ωB97M-V//ωB97X-D3(BJ) run on gas-phase dissociation SiH(NHtBu)2⁺ → SiH(NHtBu) + NHtBu⁺ (rearranged) (remark: not checked against measurements) finished: reaction energy for dissociation at 0 K = 2.17 eV
r2SCAN+rVV10 run on polar orthorhombic (Pca21) Hf0.5Zr0.5O2 with Ba on 3.12% of the cation sites and compensating vacancies on 1.56% of the O sites, (111) film at +3% biaxial strain, one quasi-random Zr16Hf15BaO63 cell, single domain, axis 1 the long one and 3 along the polarization as counted from fluorite (remark: not checked against measurements; functionals disagree widely) finished: e33 = -1.86 C/m²
PBEsol run on polar orthorhombic (Pca21) HfO2 with B on 12.5% of the cation sites and compensating vacancies on 3.12% of the O sites, stress-free, one quasi-random Hf28B4O62 cell, uniform polarization reversal through the tetragonal structure (remark: not checked against measurements; the tetragonal structure is no minimum here, so the path may pass by others) finished: switching barrier Eb = 107.9 meV per formula unit, E_reversed − E_initial (dopants fixed in place) = 16.1 meV per formula unit, switched charge density along c divided by two (Ps) = 42.4 μC/cm²
rev-vdW-DF2 run on MoF₅* on Mo(111) (remark: some starts fell apart, so it may be short-lived) finished: vibrational zero-point energy change accompanying adsorption = 0.02 eV, net Bader charge of the adsorbate = -1.85 e, work-function difference between the surface with and without the adsorbate, one adsorbate per 1.2 nm² = 0.88 eV, ω_max of the adsorbate (harmonic) = 595 cm-1
LAK run on NiSbSe [P213], r2SCAN structure finished: average Fermi velocity = 3.89 ×10⁵ m/s
r2SCAN run on InGaZnO₄ (amorphous, low density, 4.75 g/cm³), 24 Ga atoms, non-defective cell, melt-quench realization 2 (remark: not checked against measurements; a learned potential made the glass) finished: average initial-state chemical shift in Ga 1s binding energy for the 24 sites that are 4-fold coordinated by oxygen, referenced to the mean over all gallium sites = 0.00 eV
ωB97M-V//PBE0-D3(BJ) run on the gas-phase reaction Fe(CO)5 → Fe(CO)4 + CO (remark: this method missed its lab check; unsure, as CCSD(T) disagrees; a ground state's spin is unsure) finished: BDE at 298 K = 134.1 kJ/mol, Gibbs free energy of reaction at 298 K and 1 bar = 79 kJ/mol, Gibbs free energy of reaction at 500 K and 1 bar = 40 kJ/mol, Gibbs free energy of reaction at 700 K and 1 bar = 3 kJ/mol
r2SCAN on HSE06 geometries run on Si-I, In_Si, charge 0, spin 1/2, about Cs symmetry, nucleus: Si with 4 Si at 2.33 to 2.36 Å, 2.33 Å from the atom with the most spin (remark: the cell is far too small for this state) finished: Voronoi atomic spin population ρ = 0.013 electrons
r2SCAN+rVV10 run on 4H-SiC(0001) surface with one OH group bonded to each topmost Si, reaction O-H* + MoO2Cl2 → O-MoOCl2(OH)*, 0.98 nm² periodic slab model (remark: not checked against measurements; on the hexagonally stacked one of this polytype's two terraces) finished: reaction energy before product desorption, relative to the separated reactants = -0.20 eV
DD-r2SCAN run on polar orthorhombic HfO₂ [No. 29], Lu_Hf, total magnetic moment 2 μB for q = +1 and 1 μB for q = 0 (remark: the same atoms are lower as another defect; from an extrapolated curve; such values missed their lab check) finished: Franck–Condon energy EFC in final charge state +1, from the ground-state geometry of initial charge state 0 = 1.08 eV, Huang–Rhys factor for lattice relaxation after the charge-state change 0 → +1, evaluated in charge state +1 = 35
ωB97M-V//ωB97X-D3(BJ) run on gas-phase oxidative addition Ir(C2H4)(acac) + SiH4 → IrH(C2H4)(SiH3)(acac), acac: acetylacetonate (remark: this method missed its lab check on transition metals' reaction enthalpies) finished: ΔrH(298 K) = -229.8 kJ/mol, Gibbs free energy of reaction at 100 °C and 1 bar = -173.1 kJ/mol, Gibbs free energy of reaction at 200 °C and 1 bar = -157.8 kJ/mol, Gibbs free energy of reaction at 300 °C and 1 bar = -142.7 kJ/mol, Gibbs free energy of reaction at 400 °C and 1 bar = -127.8 kJ/mol
r2SCAN-D4//ωB97X-D3(BJ) run on process SiH₂(OH₂)(g) + e⁻ → SiH(OH₂)(g) + H⁺(g) + 2e⁻ (remark: not checked against measurements) finished: thermodynamic threshold energy at 0 K = 16.75 eV